Computed values

At the r²SCAN+rVV10 level, perovskite (SrTiO₃)_4 containing 1 Sr-site La and 1 Ti-site Al (lowest arrangement found, (110) film at -2% biaxial strain, space group Pm, pseudocubic axes a ≤ b) (remark: this method missed its lab check; for one orientation of the dopants; the cell is polar, so this may be a frozen ferroelectric's response; its symmetry isn't settled; r2SCAN+rVV10 missed a lab check of how strain shifts anatase's soft mode; omits the quantum motion that keeps real SrTiO3 non-polar) shows a soft-mode wavenumber along a of 146 cm⁻¹, an ω_soft (E ∥ b) of 146 cm⁻¹, a soft-mode frequency ωs in the c direction of 179 cm⁻¹, a proportion of the ionic dielectric response along a arising from the soft phonon of 0.25, a soft-mode fraction of the ionic dielectric tensor component ε_ion,bb of 0.25 and a relative contribution of the soft mode to the lattice dielectric constant along c of 0.30.

At the GGA-PBEsol level, perovskite LaAlO3 ((110) film at -2% biaxial strain, space group Imma, pseudocubic axes a ≤ b) (remark: the same calculation in r2SCAN+rVV10 missed its lab check; r2SCAN+rVV10 missed a lab check of how strain shifts anatase's soft mode) shows a soft-mode wavenumber along a of 192 cm⁻¹, an ω_soft (E ∥ b) of 192 cm⁻¹, a soft-mode frequency ωs in the c direction of 191 cm⁻¹, a proportion of the ionic dielectric response along a arising from the soft phonon of 0.37, a soft-mode fraction of the ionic dielectric tensor component ε_ion,bb of 0.36 and a relative contribution of the soft mode to the lattice dielectric constant along c of 0.76.

According to DFT-LDA, anatase TiO2 with 1 Er for Ti and 1 F for O in 8 formula units (lowest arrangement found, stress-free, space group Cm, the ideal anatase cell's axes a ≤ b) (remark: the same calculation in r2SCAN+rVV10 missed its lab check; functionals disagree on whether it's polar; the cell is polar, so this may be a frozen ferroelectric's response) has a soft-mode wavenumber along a of 270 cm⁻¹, an ω_soft (E ∥ b) of 53 cm⁻¹, a soft-mode frequency ωs in the c direction of 356 cm⁻¹, a proportion of the ionic dielectric response along a arising from the soft phonon of 0.34, a soft-mode fraction of the ionic dielectric tensor component ε_ion,bb of 0.17 and a relative contribution of the soft mode to the lattice dielectric constant along c of 0.22.

According to GGA-PBEsol, TiO₂ in its anatase form ((001) film strained 50% of the way to the lattice of CaRuO3, space group I41/amd, the ideal anatase cell's axes a ≤ b) (remark: the same calculation in r2SCAN+rVV10 missed its lab check; r2SCAN+rVV10 missed a lab check of how strain shifts anatase's soft mode) has a soft-mode wavenumber along a of 214 cm⁻¹, an ω_soft (E ∥ b) of 214 cm⁻¹, a soft-mode frequency ωs in the c direction of 330 cm⁻¹, a proportion of the ionic dielectric response along a arising from the soft phonon of 0.87, a soft-mode fraction of the ionic dielectric tensor component ε_ion,bb of 0.87 and a relative contribution of the soft mode to the lattice dielectric constant along c of 1.

At the GGA-PBEsol level, rutile TiO2 with 1 Al for Ti and 1 F for O in 16 formula units (lowest arrangement found, stress-free, space group Cm, the ideal rutile cell's axes a ≤ b) (remark: the same calculation in r2SCAN+rVV10 missed its lab check; the cell is polar, so this may be a frozen ferroelectric's response; undoped rutile TiO2 comes out much too soft) shows a soft-mode wavenumber along a of 63 cm⁻¹, an ω_soft (E ∥ b) of 63 cm⁻¹, a soft-mode frequency ωs in the c direction of 57 cm⁻¹, a proportion of the ionic dielectric response along a arising from the soft phonon of 0.31, a soft-mode fraction of the ionic dielectric tensor component ε_ion,bb of 0.31 and a relative contribution of the soft mode to the lattice dielectric constant along c of 0.70.

According to r²SCAN+rVV10, Zr-doped rutile TiO₂ (1 Zr replacing Ti in 8 formula units) (stress-free, space group C2/m, the ideal rutile cell's axes a ≤ b) (remark: this method missed its lab check; undoped rutile TiO2 comes out much too soft) has a soft-mode wavenumber along a of 55 cm⁻¹, an ω_soft (E ∥ b) of 55 cm⁻¹, a soft-mode frequency ωs in the c direction of 79 cm⁻¹, a proportion of the ionic dielectric response along a arising from the soft phonon of 0.27, a soft-mode fraction of the ionic dielectric tensor component ε_ion,bb of 0.27 and a relative contribution of the soft mode to the lattice dielectric constant along c of 0.58.

According to DFT-LDA, Si-doped rutile TiO₂ (1 Si replacing Ti in 8 formula units) (-2% biaxially strained (001) layer, C2/m symmetry, axes in the ideal rutile setting, a ≤ b) (remark: the same calculation in r2SCAN+rVV10 missed its lab check; r2SCAN+rVV10 missed a lab check of how strain shifts anatase's soft mode; undoped rutile TiO2 comes out much too soft) has a soft-mode wavenumber along a of 125 cm⁻¹, an ω_soft (E ∥ b) of 125 cm⁻¹, a soft-mode frequency ωs in the c direction of 125 cm⁻¹, a proportion of the ionic dielectric response along a arising from the soft phonon of 0.11, a soft-mode fraction of the ionic dielectric tensor component ε_ion,bb of 0.11 and a relative contribution of the soft mode to the lattice dielectric constant along c of 0.17.

According to DFT-LDA, Al-doped anatase TiO₂ with 2 Al substituting for Ti and 1 oxygen vacancy per 8 formula units (single stress-free SQS cell, P1̄, axes as in undistorted anatase, a ≤ b) (remark: the same calculation in r2SCAN+rVV10 missed its lab check; the anatase cell is partly reconstructed; its symmetry isn't settled) has a soft-mode wavenumber along a of 371 cm⁻¹, an ω_soft (E ∥ b) of 127 cm⁻¹, a soft-mode frequency ωs in the c direction of 92 cm⁻¹, a proportion of the ionic dielectric response along a arising from the soft phonon of 0.12, a soft-mode fraction of the ionic dielectric tensor component ε_ion,bb of 0.12 and a relative contribution of the soft mode to the lattice dielectric constant along c of 0.12.